Q: What does PBEsol give for PdPt3S8 in C2/m, monoclinic (remark: doubtful: the cell and its end members may not have kept one structure)?
A: The ΔE_mix vs. Pnnm PtS2 and Pnnm PdS2 is 37.1 meV atom⁻¹.

Task: estimate the HSE06 result for PdPtS4 in Fdd2, orthorhombic (remark: doubtful: it includes the strain energy of another functional's geometry).
Answer: ΔE_mix vs. Pnnm PtS2 and Pnnm PdS2 16.6 meV atom⁻¹